First-principles data

According to PBEsol, Sr(SCN)2 (space group C2/c) has a bulk modulus B of 26 GPa.

According to a photodiode's simulation (drift-diffusion, with HSE06's gap and AMSET on r²SCAN's bands), Bi3SbSe6 (space group P21/m) (wavelength: 430, thickness: 500, diameter: 20, bias: 1.2, gap: HSE06, bands: semilocal) has a photodetector bandwidth of 5.88 GHz, a quantum efficiency at a wavelength of 430 nm of 100 %, a η × f_3dB of 5.88 GHz and a photocurrent density at saturation of 2878.1 A/cm².

At the r²SCAN level, the (10-11) surface of Pd3Se2 (space group R32) shows an E_surf of 0.6 J m-2.

At the r²SCAN+rVV10 level, Mg2In2SeS4 (space group P-3m1, no. 164) shows a magnetic moment per atom of 0.0 μB per atom.

At the r²SCAN level, Ag2HgSiSe4 (space group I-42m) shows a ΔHf of -0.3 eV per atom.

At the r²SCAN level, Hf2Zr2C3O (space group C2/m, no. 12) shows a volume of 13 Å^3/atom.

According to r²SCAN, LaNi2Si2 (space group P4/nmm, no. 129) has a shear modulus of 63 GPa and a modulus of elasticity of 163 GPa.

At the r²SCAN+rVV10, Reuss's bound at 300 K level, GaVF6 (space group R-3, no. 148) shows a Reuss bulk modulus at room temperature from dispersion-corrected r2SCAN of 32.9 GPa.

According to HSE06+D3, Mg2TeSe (space group R3m, no. 160) has a volume of 28 Å^3/atom.

According to r²SCAN, the (111) surface of Fe2CoAl (space group P4/nmm) has an E_surf of 2.5 J m-2.

At the r²SCAN level, Hf2CoCuGe2 (space group P3m1, no. 156) shows a spectrally averaged (400–700 nm) volume-normalised absorption of a small nanosphere in water of 9.6 μm² per μm³.

At the r²SCAN level, HfBe2 (space group P6/mmm, no. 191) shows a width of the spectral range with hyperbolic behavior of 0.00 eV, a CIELAB chroma of 19, a CIELAB L* of 78.9, a CIELAB red–green component of 0.00, a CIELAB b* of 19 and a smallest principal plasma frequency ħω_p of 5.11 eV.